At the r2SCAN+U level, Eu3FeO6 [Cmc21] shows a calculated band-gap energy of 0.30 eV.

At the r²SCAN level, MgMnB<sub>4</sub> [P6/mmm, no. 191] shows a calculated band-gap energy of 0.00 eV.

According to HSE06, Rb<sub>2</sub>Mn(SO<sub>4</sub>)<sub>2</sub>·6H<sub>2</sub>O [P2<sub>1</sub>/c, no. 14] has a calculated band-gap energy of 5.30 eV.

According to HSE06, Ga2SbTe4Cl7 [P21/c] has a calculated band-gap energy of 1.91 eV.

At the HSE06 level, KCa<sub>2</sub>AcTe<sub>4</sub> [P2/m, no. 10] shows a calculated band-gap energy of 1.69 eV.

According to HSE06, Ta2FeRuAs2 [Pm] has a calculated band-gap energy of 1.34 eV.

According to HSE06, RbMnSbCl<sub>6</sub> [P312, no. 149] has a calculated band-gap energy of 4.33 eV.

According to HSE06, Rb3Sc2Cl9 [R-3c] has a calculated band-gap energy of 5.31 eV.